## monoclinic HfO2 (space group P21/c), C on O's site next to S on O's site, charge 0, on the O site with 3 Hf at 2.04 to 2.14 Å and the O site with 4 Hf at 2.14 to 2.25 Å
DFT (r2SCAN) results
remark: such values missed their lab check, which had only other elements; the frozen core may make Hf's shifts 10 to 20% too large
Hf 4f binding energy shift relative to defect-free bulk in the initial-state approximation (single atom 2.1 Å from the defect centre): -0.42 eV
Hf 4f binding energy shift relative to defect-free bulk in the initial-state approximation (single atom 2.6 Å from the defect centre): 0.12 eV
initial-state Hf 4f ΔBE referenced to the defect-free host (1 atom, distance to defect center 2.7 Å, algebraic minimum over 2 nonequivalent sites at that distance): -0.37 eV
initial-state ΔE<sub>B</sub>(Hf 4f) w.r.t. perfect crystal (one atom at r = 2.7 Å from defect center, higher-valued of 2 site types at this r): 0.07 eV
Hf 4f binding energy shift relative to defect-free bulk in the initial-state approximation (single atom 2.9 Å from the defect centre): -0.46 eV
Hf 4f binding energy shift relative to defect-free bulk in the initial-state approximation (single atom 4.0 Å from the defect centre): 0.15 eV

## HfSiO4 (space group I41/amd), vacancy of O, charge 0
DFT (r2SCAN) results
remark: such values missed their lab check, which had only other elements; the frozen core may make Hf's shifts 10 to 20% too large
Hf 4f binding energy shift relative to defect-free bulk in the initial-state approximation (single atom 2.1 Å from the defect centre): 0.19 eV
Hf 4f binding energy shift relative to defect-free bulk in the initial-state approximation (single atom 2.3 Å from the defect centre): -0.12 eV

## monoclinic ordered Hf<sub>0.5</sub>Zr<sub>0.5</sub>O<sub>2</sub> (space group Pc), germanium on the hafnium site, ferroelectric orthorhombic phase with alternating (001) planes of Hf and Zr, q = 0
DFT (r2SCAN) results
remark: such values missed their lab check, which had only other elements; the frozen core may make Hf's shifts 10 to 20% too large
Hf 4f binding energy shift relative to defect-free bulk in the initial-state approximation (single atom 3.5 Å from the defect centre): 0.03 eV
Hf 4f binding energy shift relative to defect-free bulk in the initial-state approximation (single atom 3.6 Å from the defect centre): -0.04 eV
Hf 4f binding energy shift relative to defect-free bulk in the initial-state approximation (single atom 3.7 Å from the defect centre): -0.30 eV